* rutile (TiO2), Mg_Ti, Q = -1, S = 1/2, point group ~Cs: r²SCAN on HSE06 geometries (remark: this charge is never the stable one) summed spin population Σρ(Mg) 0.00 electrons, summed spin population Σρ(O) 1.07 electrons, summed spin population Σρ(Ti) -0.07 electrons
* β-Si3N4, Va_Si-Ge_Si, charge -1, spin 1/2, about C1 symmetry, nucleus: Ge with 4 N at 1.80 to 1.87 Å, part of the defect, 3.73 Å from the atom with the most spin: r²SCAN on HSE06 geometries (remark: the isotropic part lacks core polarization) ⁷³Ge Fermi contact hyperfine interaction -0.05 MHz, uniaxial part (A∥ − A_iso)/2 of the Ge-73 hyperfine tensor -0.05 MHz